Computed values

a free-standing (111) film of 5 cation layers cut from monoclinic (P21/c) HfO2, in-plane lattice relaxed, with areas as cut, bare | r²SCAN+rVV10 (remark: not checked against measurements) | lower principal in-plane strain from the bulk's lattice (positive if tensile) -2.36 % | higher principal in-plane strain from the bulk's lattice (positive if tensile) 0.17 % | energy gained by relaxing the in-plane lattice 19.2 meV per cation